HfZrTi2Ge4Si4 (C2, no. 5) by revPBE (remark: doubtful: it includes the strain energy of another functional's geometry) => ΔE_mix vs. C2 HfTiGe2Si2 and C2 ZrTiGe2Si2 -0.060 meV/atom